Calculated properties

Calculations on PdIn (Pm-3m) (+1.6% uniaxial strain along [110]) with PBEsol yield a lowest optical phonon frequency at Γ (imaginary shown as negative) of 137.2 cm⁻¹. With r²SCAN, we obtain for orthorhombic LaTi2CoIr (No. 63) a lowest optical phonon frequency at Γ (imaginary shown as negative) of 79.07 cm⁻¹. Calculations on tetragonal KVF2Cl2 (No. 123) with PBEsol yield a lowest optical phonon frequency at Γ (imaginary shown as negative) of 86.52 cm⁻¹. With SevenNet-l3i5+D3(BJ) (machine-learned potential), we obtain for monoclinic Cu2HgTiSSe3 (No. 8) (shear strain of +4.5% between the [001] and [010] directions) a lowest optical phonon frequency at Γ (imaginary shown as negative) of 28.15 cm⁻¹.